Simulation summary

Crystal  Functional  Isotropic shear modulus [GPa]  Isotropic Young's modulus [GPa]  Isotropic Poisson's ratio  Elastic constant C11 [GPa]  Elastic constant C12 [GPa]  Elastic constant C13 [GPa]  experiment
hcp Y  LDA  25.4  64.0  0.257  73.9  23.4  28.5  shear modulus = 25.5 GPa (α), Young's modulus = 66 GPa, Poisson's ratio = 0.246 (hcp), C11 = 75 GPa, C12 = 28.5 GPa (hcp, single crystal, 350 K), C13 = 21 GPa